crystal  method  result
RuO2/GaP (001) Schottky contact  DFT (r2SCAN)  interfacial energy γ -1.42 J/m^2
SrGe/Ge (111) Schottky contact  DFT (r2SCAN)  interfacial energy γ 0.34 J/m^2
ScSi/Si (001) Schottky contact, with F segregated at the interface  DFT (r2SCAN)  interfacial energy γ 0.06 J/m^2
PtSn2/ZnO (000-1) Schottky contact  DFT (r2SCAN)  interfacial energy γ 0.94 J/m^2
IrTe2 on ZnS(001)  DFT (r2SCAN)  interfacial energy γ 1.01 J/m^2
WC/diamond (111) Schottky contact  DFT (r2SCAN)  interfacial energy γ 4.83 J/m^2
Nb on BP(001)  DFT (r2SCAN)  interfacial energy γ 0.34 J/m^2
HfGe on Si(111)  DFT (r2SCAN)  interfacial energy γ 0.68 J/m^2
TiSi2/InGaAs2 (001) Schottky contact  DFT (r2SCAN)  interfacial energy γ 1.26 J/m^2
V3Si/GaAs (110) Schottky contact  DFT (r2SCAN)  interfacial energy γ 1.06 J/m^2
Nb4N5/Si (111) Schottky contact  DFT (r2SCAN)  interfacial energy γ 1.41 J/m^2
RuAl on InAlAs2(110)  DFT (r2SCAN)  interfacial energy γ 1.08 J/m^2
HfW2 on Cd2SeTe(001)  DFT (r2SCAN)  interfacial energy γ 0.84 J/m^2
Rh2Si on AlAs(110)  DFT (r2SCAN)  interfacial energy γ 0.62 J/m^2
Cu/Fe metal–metal heterointerface  DFT (r2SCAN)  interface energy 0.772 J/m^2; ideal work of adhesion 3.32 J/m^2
TiAl2/β-Ga2O3 (001) Schottky contact  DFT (r2SCAN)  interfacial energy γ -1.85 J/m^2
VNi2/diamond (001) Schottky contact  DFT (r2SCAN)  interfacial energy γ 3.24 J/m^2
RhO2/AlGaN2 (0001) Schottky contact  DFT (r2SCAN)  interfacial energy γ -3.53 J/m^2
VSn2/InGaP2 (110) Schottky contact  DFT (r2SCAN)  interfacial energy γ 0.82 J/m^2
Nb5Si3/Si (001) Schottky contact, with Sc segregated at the interface  DFT (r2SCAN)  interfacial energy γ 1.08 J/m^2
PdSi/Si (111) Schottky contact, with La segregated at the interface  DFT (r2SCAN)  interfacial energy γ 0.15 J/m^2
LaS/GaN (000-1) Schottky contact  DFT (r2SCAN)  interfacial energy γ 1.19 J/m^2
Sc5Sn3/AlN (000-1) Schottky contact  DFT (r2SCAN)  interfacial energy γ 1.63 J/m^2
ReSi/SiGe (001) Schottky contact  DFT (r2SCAN)  interfacial energy γ 1.21 J/m^2
V3Ge on Ge(001)  DFT (r2SCAN)  interfacial energy γ 1.04 J/m^2
Mg2Y/6H-SiC (000-1) Schottky contact  DFT (r2SCAN)  interfacial energy γ 0.98 J/m^2
Mo3Os/diamond (111) Schottky contact  DFT (r2SCAN)  interfacial energy γ 4.01 J/m^2
Gd3Si5/Si (001) Schottky contact, with N segregated at the interface  DFT (r2SCAN)  interfacial energy γ 0.66 J/m^2
NiZn/AlGaN2 (0001) Schottky contact  DFT (r2SCAN)  interfacial energy γ 1.52 J/m^2
WGe2/c-BN (001) Schottky contact  DFT (r2SCAN)  interfacial energy γ 4.48 J/m^2
LaC2/Si (001) Schottky contact  DFT (r2SCAN)  interfacial energy γ -0.01 J/m^2
YRh2 on H-terminated diamond(001)  DFT (r2SCAN)  interfacial energy γ 1.90 J/m^2